First-principles data

compound  case  functional  remark  result
adsorbed HCl on a dried amorphous SiO$_2$ surface having strained, exposed Si atoms and 1.4 free OH groups per nm²  0.69 intact molecules per nm²  r2SCAN+rVV10  this method missed its lab check; one small patch, and a learned potential made the glass; the surface is metastable, as it has a lower form  E$_{ads}$ (negative for stable adsorption) -0.49 eV
InGaZnO$_4$ in a low-density amorphous state at 5.24 g/cm³  O atom (bonded to 2 In, 1 Ga and 1 Zn at 1.89 to 2.31 Å), no defects, quench #7  r2SCAN with semicore states  such values missed their lab check; a learned potential made the glass; the sign means little, as η is near 1  ¹⁷O quadrupolar coupling constant C_Q -2.03 MHz